{"formula": "interstitial C near the interface of Al2O3 on 4H-SiC(0001)", "case": "3.1 Å into the amorphous Al2O3 from interface 1, the Si face, (0001), of 4H-SiC against Al2O3, bonded to 1 Al + 2 O at charge +2, bonded to 4 Al at charge -4", "xc": "HSE06", "remark": "one site in one model; a metastable level; its depth differs with its charge; this method missed its lab check", "thermodynamic charge-state transition energy (+2/+1) measured from the valence band top of 4H-SiC [eV]": 1.10, "ε(+2/+1) relative to the conduction band minimum of 4H-SiC, measured downward [eV]": 2.03, "+2/+1 trap level above the valence band edge of amorphous Al2O3 [eV]": 3.00, "E_CBM(a-Al2O3) − ε(+2/+1) [eV]": 2.44, "thermodynamic charge-state transition energy (+1/0) measured from the valence band top of 4H-SiC [eV]": 0.99, "ε(+1/0) relative to the conduction band minimum of 4H-SiC, measured downward [eV]": 2.14}
{"formula": "NiSi2 (nickel disilicide)", "sg": "Fm-3m", "case": "vacancy-mediated migration of La, substitutional on the Si site, paired with V_Si", "xc": "PBEsol on r2SCAN geometries", "remark": "not checked against measurements; an upper bound; activation energies built on it missed their lab check", "3D migration barrier [eV]": 1.83}
{"formula": "amorphous InGaZnO_x (In/Ga/Zn molar ratio 5/1/6)", "case": "Zn atom (bonded to 4 O; 3.66 Å from the defect) at an O vacancy holding one H (charge +1; as H on metal; the missing O was bonded to 3 In and 1 Zn; nearest metals Zn at 2.0 Å, In at 2.3 Å, In at 2.4 Å, In at 2.8 Å and In at 2.8 Å)", "xc": "HSE06 on r2SCAN geometries", "remark": "such values missed their lab check; a learned potential made the glass; the sign means little, as η is near 1", "nuclear quadrupole coupling constant C_Q of ⁶⁷Zn [MHz]": -18.0}
{"formula": "H loss from adsorbed Si2H6 to give SiH3SiH2* and H* on the Co/Si termination of CoSi(100) after preadsorption of 3.4 CH2CHCH2/nm²", "case": "supercell area of 1.17 nm²", "xc": "RPBE//rev-vdW-DF2", "remark": "not checked against measurements; the layer rearranges into a higher form than its reference, and a lower one may exist; an adsorbed state may be short-lived; it may split as it lands", "surface reaction energy ΔE, each adsorbate in its own cell [eV]": 0.09}
{"formula": "SiH2Cl2 adsorbed on Ni-terminated δ-Ni2Si(100) (axes b < a < c) precovered with 22.9 Ni per nm²", "case": "1.05 nm² cell", "xc": "rev-vdW-DF2", "remark": "an adsorbed state may be short-lived; it may split as it lands", "nearest-neighbour Cl_ads–Ni_surf distance [Å]": 2.32, "d(Cl–Si) in the adsorbate [Å]": 2.09, "d(Si–H) in the adsorbate [Å]": 1.48}
{"formula": "α-aluminum(III) oxide", "sg": "R-3c", "case": "Ge_Al-Mg_Al associate, charge +1, spin 1/2, about C1 symmetry, nucleus: Al with 6 O at 1.83 to 2.01 Å, 1.85 Å from the atom with the most spin", "xc": "HSE06", "remark": "HSE06, which gave the structure, may spread the hole too far; the isotropic part lacks core polarization", "principal ²⁷Al hyperfine coupling of smallest magnitude [MHz]": -20.0, "intermediate-magnitude principal component of A(²⁷Al) [MHz]": -22.7, "principal ²⁷Al hyperfine coupling of largest magnitude [MHz]": -23.3}
{"formula": "bond cleavage in SiH2I2* giving SiH2I* + I* on Si-terminated C54-TiSi2(111) after preadsorption of 10.3 Cl atoms nm⁻²", "case": "supercell area of 1.36 nm²", "xc": "rev-vdW-DF2", "remark": "this method missed its lab check on clean surfaces' barriers; the layer has a lower arrangement that the search missed; the barrier may be too high, as the path starts above the reactants' lowest state; the surface itself rearranges; counts from the reactant's rearranged layer; the top may be too high, as its layer is in a higher form than the reactant's; may include a further rebuilding of the surface; the clean surface was searched harder than the layer; no saddle was found on the path; it binds differently on the clean surface", "change in peak energy of the proposed reaction pathway from the clean surface, both referenced to the gas phase [eV]": 1.97}
{"formula": "Cl-Si(100)(2×1) with one Si-Cl bond on each dimer atom", "case": "one impact of a neutral 75 eV Ar atom, normal incidence, aimed at a point 0.1 Å from the middle of the widest gap between the top atoms, trajectory passing 1.90 Å from a Si atom 1.2 Å below the top and 0.15 Å from a Si atom 2.5 Å below the top, slab at 0 K, depth measured down from the host's highest atom, negative above it", "xc": "r2SCAN molecular dynamics", "remark": "the slab is thin for this impact; one trajectory, not a mean", "projectile depth at 0.7 fs [Å]": -4.61, "projectile depth at 4.1 fs [Å]": -3.96, "projectile depth at 7.5 fs [Å]": -3.31, "projectile depth at 10.9 fs [Å]": -2.66, "projectile depth at 14.4 fs [Å]": -2.01, "projectile depth at 17.8 fs [Å]": -1.36}
{"formula": "anatase titanium(IV) oxide", "sg": "I4_1/amd", "case": "point defect N_O, μ_tot(q = +7) = 0 μB, μ_tot(q = +6) = 1 μB", "xc": "HSE06", "remark": "it has rearranged away from the named sites; the same atoms are lower as another defect; one charge is never the lowest (negative U); an unsure charge correction; one vibration describes it poorly; from an extrapolated curve; such barriers missed their lab check, and real ones can be far lower", "classical electron capture barrier at charge +7 from the configuration coordinate diagram [eV]": 0.00, "Marcus barrier height for electron trapping at the defect with charge +7 [eV]": 0.00}
{"formula": "ZrB2", "sg": "P6/mmm", "case": "Ti migration by the vacancy mechanism, on Zr's site, paired with a vacancy of Zr", "xc": "optB86b-vdW on r2SCAN geometries", "remark": "not checked against measurements; may not be converged with the cell's size", "impurity–vacancy binding energy (positive if attractive) [eV]": 0.06}
{"formula": "uncovered Pt(111) surface", "case": "reaction F* + SiF3* → SiF4 (ligand's removal by a reducing agent's fragment; following SiF4 → SiF3* + F*; the grafted Si is bonded to one Pt of the surface), 1.07 nm² supercell", "xc": "transition-state theory on rev-vdW-DF2//r2SCAN+rVV10", "remark": "not checked against measurements; its electronic state is in doubt", "log10 of k in 1/s for the activated step at a temperature of 100 °C": 10.6, "log10 of k in 1/s for the activated step at a temperature of 200 °C": 10.9, "log10 of k in 1/s for the activated step at a temperature of 300 °C": 11.1, "log10 of k in 1/s for the activated step at a temperature of 400 °C": 11.3}
{"formula": "bixbyite In2O3", "sg": "Ia-3", "case": "Sn on In's site next to a vacancy of In, on the In site with 6 O neighbours at a mean 2.18 Å and the In site with 6 O neighbours at a mean 2.19 Å, net spin 1 μB at charge -1 and 0 μB at charge -2, in a metastable form at charge -2", "xc": "HISS", "remark": "one charge is never the lowest (negative U); this method missed its lab check", "E(−/2−) - E_VBM [eV]": 2.13, "E_CBM - E(−/2−) [eV]": 1.42}
{"formula": "amorphous GaZnO_x (Ga/Zn = 2/1)", "case": "O atom (bonded to 2 Ga and 1 Zn at 1.79 to 2.02 Å), defect-free quenched configuration #5", "xc": "LAK on r2SCAN geometries", "remark": "such values missed their lab check; a learned potential made the glass", "oxygen-17 quadrupolar coupling C_Q [MHz]": 5.13}
{"formula": "H/Si0.5Ge0.5(100)-(2×1) with two H per dimer (one on each atom)", "case": "band of the C-C stretch of CH3 bonded to C (mixed with the rock of CH3 bonded to C; the higher in wavenumber of 2 such; 3 modes per cell) at the reacting site after the step Si-H* + Hf(NEtMe)4 → Si-Hf(NEtMe)3* + HNEtMe, 1.2 nm² surface cell", "xc": "PBEsol", "remark": "not checked against measurements; one random arrangement of the alloy; the product may have lower forms", "infrared band strength per cell for out-of-plane polarisation [km/mol]": 0.8}
{"formula": "hydroxylated wurtzite ZnO(0001), with 5.6 bridging OH per nm²", "case": "ordered monolayer of the aminosilane C22H49NSi (O-H* + R-SiMe2(NMe2) → O-SiMe2R* + HNMe2, R = octadecyl), 2-molecule cell, 2.22 molecules/nm²", "xc": "optB88-vdW on rev-vdW-DF2 geometries", "remark": "this kind of calculation missed its lab check; the polar slab has an unscreened field; such changes were mostly too negative", "work function shift ΔΦ on coating (vacuum-level step, excluding band bending) [eV]": 0.62}
{"formula": "4H-carborundum", "sg": "P6_3mc", "case": "point defect Cd_Si, 4H polytype, charge 0, spin 1, on the hexagonal site of Si, about Cs symmetry, nucleus: Si with 4 C at 1.84 to 1.89 Å, 1.84 Å from the atom with the most spin, mean of 2 alike", "xc": "r2SCAN on HSE06 geometries", "atomic spin population (Voronoi partitioning) [electrons]": 0.003}
{"formula": "gaseous Zn(NH2)", "case": "name: amidozinc", "xc": "binary-encounter-Bethe (BEB) theory on G0W0 levels//ωB97X-D3(BJ)", "remark": "not checked against measurements", "Maxwellian-averaged ionization rate coefficient at an electron temperature of 2 eV [m³/s]": 4.1e-16, "Maxwellian-averaged ionization rate coefficient at an electron temperature of 3 eV [m³/s]": 2.4e-15, "Maxwellian-averaged ionization rate coefficient at an electron temperature of 5 eV [m³/s]": 1.2e-14, "Maxwellian-averaged ionization rate coefficient at an electron temperature of 10 eV [m³/s]": 4.9e-14}
{"formula": "monoclinic P21/c phase of HfO2 with 3.12 cat.% Mg, a compensating O-vacancy site fraction of 1.56% and an uncompensated one of 1.56%", "case": "stress-free, Hf31MgO62 SQS supercell, one configuration", "xc": "LDA", "remark": "not checked against measurements", "εr^S (static, mean)": 17.3, "one third of the trace of the optical dielectric tensor": 5.09, "smallest principal value of εr^S (static)": 14.3, "intermediate principal static dielectric constant at constant strain": 18.0, "highest principal static k value at fixed strain": 19.6}
{"formula": "Hf–O bond cleavage in HfF3-OHf(OH)3 (a cluster model of HfO2) by H3PO4 in aqueous solution", "case": "microsolvated by 3 additional H2O, etchant at 1 M, associative route (new group binds the metal first), not the lowest identified", "xc": "r2SCAN-D4/SMD//B3LYP-D4", "remark": "this method missed its lab check; the metal has fewer neighbors than in many solids, so may react far more easily than its film; the metal may hold too few waters; ωB97M-V's barriers on metals are below measured ones; forms with a further bridge, which can be much lower, were left out", "largest free energy barrier at 25 °C measured from the reactants or any preceding minimum [kJ mol⁻¹]": 46.5}
{"formula": "an extra Cl atom in amorphous W2C", "case": "in one cell, at the most stable site, with nearby atoms W 2.36, W 2.37, W 2.45, W 2.50 Å away, without zero-point energy", "xc": "r²SCAN", "remark": "not checked against measurements; a most stable site has a host atom moved to another place, and a lower one may have been missed; a learned potential made the glass", "dissolution energy per atom from gaseous Cl2 at the most stable site [eV]": 1.68}
{"formula": "substitutional Ta on the Al sublattice at the L12 Al3Sc Σ11[1-10](113) STGB", "case": "1.11 nm² per solute atom", "xc": "r²SCAN", "remark": "not checked against measurements", "Rice-Wang embrittlement energy per solute atom, signed negative for embrittlers and positive for cohesion enhancers, solute not redistributed after cleavage [eV]": 2.11, "ΔW_sep (solute at its as-cleaved surface site) [J/m²]": 0.31, "ΔE_seg,surf vs substitutional site in bulk Al3Sc, as-cleaved solute position, negative if bound [eV]": 1.75}
{"formula": "monoclinic ZrO2", "sg": "P21/c", "case": "W on Zr's site, charge -1, spin 3/2, about C1 symmetry, nucleus: O with 3 Zr at 2.14 to 2.25 Å and 1 W at 2.15 Å, 2.15 Å from the atom with the most spin", "xc": "HSE06", "¹⁷O isotropic hyperfine coupling constant [MHz]": 1.40, "A_dip(¹⁷O) (A∥ = A_iso + 2A_dip) [MHz]": 1.26, "¹⁷O NQCC [MHz]": -1.71, "η": 0.31, "atomic spin population (Voronoi partitioning) [electrons]": 0.077, "s-projected spin magnetization within the atom's PAW sphere [electrons]": -0.001}
{"formula": "Y interstitial in a-In2O3", "case": "Fermi energy at midgap", "xc": "PBEsol on r2SCAN geometries", "remark": "not checked against measurements; a learned potential made the glass", "equilibrium charge state [e]": 3}
{"formula": "RuCp2 adsorbed on a free monolayer of MoSe2", "case": "molecular adsorption, coverage 0.66 nm⁻²", "xc": "r2SCAN+rVV10", "surface deformation energy [eV]": 0.00, "adsorbate strain energy (distortion/interaction analysis) [eV]": 0.00, "interaction energy between the distorted adsorbate and distorted surface [eV]": -0.47, "adsorption energy contribution from nonlocal vdW correlation [eV]": -0.39}
{"formula": "rock salt AlN with Ca on 4.17% of the cation sites and Ge on 4.17% of the cation sites", "case": "stress-free, one quasi-random Al44Ca2Ge2N48 cell", "xc": "LDA", "remark": "the same calculation in r2SCAN+rVV10 missed its lab check", "energy relative to the wurtzite phase [meV per formula unit]": 242.7}
{"formula": "amorphous InGaZnO_x (In/Ga/Zn molar ratio 3/2/1)", "case": "O atom (of a hydroxyl; neighbours Zn at 2.04 Å (which has 5 O), Zn at 2.15 Å (3 O), In at 2.51 Å (6 O); H at 0.993 Å; 0.99 Å from the defect) at interstitial H (charge -1; as a hydroxyl; nearest metals Zn at 2.2 Å, Zn at 2.4 Å, Zn at 2.5 Å, In at 3.0 Å and In at 3.1 Å)", "xc": "LAK on r2SCAN geometries", "remark": "such values missed their lab check; a learned potential made the glass; the structure isn't a minimum in HSE06; it may ionize in a larger cell; metals trap two of the electrons, and in HSE06 such forms are almost never as stable as charge +1", "oxygen-17 quadrupolar coupling C_Q [MHz]": -4.81, "quadrupole asymmetry parameter η": 0.43}
{"formula": "diamond (carbon)", "case": "Al_C-S_C associate, lowest-energy configuration for each charge state", "xc": "HSE06", "lowest principal elastic dipole moment at charge 0 (positive sign: defect expands the lattice) [eV]": 36.0, "middle principal value of the elastic dipole tensor Pij at q = 0 (positive = expands the crystal) [eV]": 45.3, "highest principal component of the elastic dipole tensor, P_max (charge state 0, positive for expansion of the host) [eV]": 76.6}
{"formula": "gaseous GeOF2", "case": "name: difluorooxogermanium", "xc": "binary-encounter-Bethe (BEB) theory on G0W0 levels//ωB97X-D3(BJ)", "remark": "not checked against measurements", "total electron ionization cross section at 15 eV [Å²]": 0.335, "total electron ionization cross section at 20 eV [Å²]": 1.36, "total electron ionization cross section at 30 eV [Å²]": 3.39, "total electron ionization cross section at 50 eV [Å²]": 5.48, "total electron ionization cross section at 70 eV [Å²]": 6.28, "total electron ionization cross section at 100 eV [Å²]": 6.56}
{"formula": "loss of one O atom from adsorbed MoO2I2 to the Mo(110) surface, leaving MoOI2* and O*, at an iodine precoverage of 5.3 atoms per nm²", "case": "supercell area of 1.12 nm²", "xc": "harmonic transition-state theory on optB88-vdW//rev-vdW-DF2", "remark": "the same calculation in rev-vdW-DF2 missed its lab check on clean surfaces' barriers; the layer rearranges into a higher form than its reference, and a lower one may exist; the barrier may be too high, as the path starts above the reactants' lowest state; may be too fast, as any rise to the separated fragments isn't counted", "lg(k_fwd/s⁻¹) at 200 °C": 1.4, "lg(k_fwd/s⁻¹) at 300 °C": 3.4, "lg(k_fwd/s⁻¹) at 400 °C": 4.8}
{"formula": "free-standing fluorite-type CeO2 (Fm-3m) nanosheet with (100) faces and 6 cation layers", "case": "29 Å² surface cell, 1 × (one O swapped for 2 Cl) on each of the top and bottom faces", "xc": "r2SCAN on r2SCAN+rVV10 geometries", "remark": "not checked against measurements", "surface formation energy (mean of both faces, relative to the crystal and free HCl and H2O at 0 K) [J/m²]": 0.59, "energy relative to the bulk cubic (fluorite, Fm-3m) phase and free HCl and H2O at 0 K [meV per cation]": 179.8, "total-energy change per oxygen atom of the bare film replaced by 2 Cl, with uptake of HCl and release of H2O (exothermic if negative) [eV]": -1.997, "magnitude of the vacuum-level step across the film [eV]": 0.00}
{"formula": "SiH3SiHSiH3 on CoSi2(111) with Si termination and an Cl precoverage of 9.0 per nm²", "case": "supercell area of 1.12 nm²", "xc": "RPBE//rev-vdW-DF2", "remark": "the same calculation in rev-vdW-DF2 missed its lab check on clean surfaces; the layer rearranges into a higher form than its reference, and a lower one may exist; may include a further rebuilding of the surface", "reaction energy of formation from gaseous SiH4 and gaseous H2 [eV]": 3.11}
{"formula": "GaF3(01-12) at its fivefold site", "case": "reaction Ga* + 3 F* + CO(g) → Ga vacancy + GaF3(CO)(g) at a top Ga atom (originally bonded to 5 F), 2.01 nm² supercell", "xc": "HSE06-D3(BJ)//r2SCAN+rVV10", "remark": "not checked against measurements", "overall ΔE per removed atom [eV]": 3.68}